Task: estimate the GGA-PBEsol result for Ta2NbMoP4 (Pmm2, orthorhombic).
Answer: average volume per atom 15.2 Å³/atom

Task: estimate the GGA-PBEsol result for CdZnSi2SbP3 (P1).
Answer: isotropic aggregate VP 5.486 km/s, transverse wave speed cT in a polycrystalline solid 3.054 km/s and elastic Debye temperature θD 363.2 K

Task: estimate the HSE result for Ba2Sr3Pd (Immm, orthorhombic).
Answer: DOS within ~0.2 eV of EF 0.782 states/eV per atom, G_VRH 8.41 GPa, E_VRH 20.67 GPa, VRH Poisson's ratio 0.229, isotropic aggregate VP 2.640 km/s and transverse wave speed cT in a polycrystalline solid 1.566 km/s

Task: estimate the WC result for KNa2As (Fm-3m, cubic).
Answer: average electron effective mass 0.07 m_e

Q: What does HISS give for orthorhombic strontium zirconate (Pnma, orthorhombic) (biaxial ε∥ = +1%, (001) plane)?
A: The calculated Eg is 6.09 eV.

Task: estimate the r²SCAN result for B1 aluminum nitride (biaxial ε∥ = -2.4%, (001) plane).
Answer: total energy per atom referenced to zero strain 16.55 meV/atom and ⟨σ∥⟩ (tension positive) -14.15 GPa

Q: What does r²SCAN give for Ba2MgCd3Ge4 (C222, orthorhombic) (biaxial ε∥ = -1%, (001) plane)?
A: The lowest optical phonon frequency at Γ (imaginary shown as negative) is 40.07 cm^-1.

Q: What does SCAN+rVV10 give for ThOsH6 (R-3m)?
A: The enthalpy of formation is -0.48 eV atom⁻¹.

Task: estimate the GGA-PBEsol result for WAlO4 (C2/m, monoclinic) (biaxial ε∥ = -1%, (001) plane) (remark: without LO-TO splitting).
Answer: maximum zone-center phonon frequency (no LO-TO splitting) 883 cm^-1

Task: estimate the HSE result for B3AlSb4 (Pm, monoclinic).
Answer: calculated Eg 0.51 eV

Q: What does GGA-PBEsol give for CsNaPdH2 (I4mm) (-1.5% biaxial strain in the (001) plane) (remark: doubtful)?
A: The mean high-frequency relative permittivity is 8.757 and the direction-averaged n(0) is 2.959.

Q: What does HSE give for AgAuAlGaSe4 (I-4, tetragonal)?
A: The harmonic average of the effective mass of holes over crystal directions is 0.327 m_e.

Task: estimate the GGA-PBEsol result for InGa2Al3Sb6 (P3m1, trigonal) (biaxial ε∥ = -2%, (11-20) plane).
Answer: average volume per atom 29.1 Å³/atom

Task: estimate the GGA-PBEsol result for Sr2Na2AsPO8 (Amm2, orthorhombic) (remark: without LO-TO splitting).
Answer: maximum zone-center phonon frequency (no LO-TO splitting) 1047 cm^-1

Task: estimate the PET-MAD-S 1.6 (machine-learned potential) result for ordered ZnTe0.25Se0.75 (P-43m, cubic).
Answer: K0 56 GPa

Q: What does PET-MAD-S 1.6+D3(BJ) (machine-learned potential) give for Ba4Au2AsP (P2/m, monoclinic) (remark: without LO-TO splitting)?
A: The maximum zone-center phonon frequency (no LO-TO splitting) is 205 cm^-1.

Task: estimate the r²SCAN result for BaSrMg (F-43m, cubic).
Answer: calculated Eg 0.00 eV

Q: What does LDA (VWN) give for 3R-niobium disulfide (biaxial ε∥ = +1%, (0001) plane)?
A: The DOS within ~0.2 eV of EF is 0.983 states/eV per atom and the average band velocity magnitude at EF is 2.208 10⁵ m/s.

Q: What does r2SCAN-L give for CaZnRuSi2 (I-4m2)?
A: The average volume per atom is 16.9 Å³/atom.

Task: estimate the LDA+SOC result for Sr2PdPtH8 (C2/m) (remark: doubtful: it includes the strain energy of another functional's geometry).
Answer: enthalpy of formation -0.57 eV atom⁻¹

Q: What does DFT-LDA give for bismuth selenobromide (P63mc, hexagonal) (biaxial ε∥ = +1.5%, (0001) plane)?
A: The average volume per atom is 30.0 Å³/atom.

Q: What does HSE give for orthorhombic iron disulfide (8 GPa)?
A: The calculated Eg is 2.17 eV.

Task: estimate the MACE-MPA-0 (machine-learned potential) result for BaGaN (P4/nmm, tetragonal).
Answer: lowest optical phonon frequency at Γ (imaginary shown as negative) 38.74 cm^-1

Q: What does DFT-LDA give for Al4Ge (I4/m)?
A: The DOS within ~0.2 eV of EF is 0.394 states/eV per atom.

Task: estimate the GGA-PBEsol result for Ca4Ru3IrGa2Si2 (Fmm2, orthorhombic).
Answer: isotropic aggregate VP 4.356 km/s, transverse wave speed cT in a polycrystalline solid 2.489 km/s and elastic Debye temperature θD 302.2 K

Task: estimate the HSE result for K2CdSnBi2 (P3m1, trigonal).
Answer: K0 18 GPa

Q: What does r²SCAN give for V3Mo (Cmcm, orthorhombic)?
A: The intrinsic resistivity at 300 K is 26.0 micro-ohm cm.

Q: What does r²SCAN give for LaAgAs (P-6m2, hexagonal)?
A: The in-plane ρλ product is 18.57 10⁻¹⁶ Ω m² and the ρλ figure of merit for c-axis transport is 15.57 10⁻¹⁶ Ω m².

Task: estimate the GGA-PBEsol result for RuPdAlGa (Pmmm, orthorhombic) (at the lattice parameters of RuPdZnGa).
Answer: electron-phonon interaction constant lambda 0.203 and electronic mean free path ℓ at room temperature 27.39 nm

Q: What does PET-OMat-S (machine-learned potential) give for CoPtMn (Imm2, orthorhombic)?
A: The K0 is 306 GPa.

Task: estimate the r²SCAN result for BaHgF4 (P4/mmm, tetragonal).
Answer: enthalpy of formation -2.86 eV atom⁻¹

Q: What does SCAN+rVV10 give for Ca2CdO3 (Immm, orthorhombic)?
A: The average volume per atom is 13.4 Å³/atom.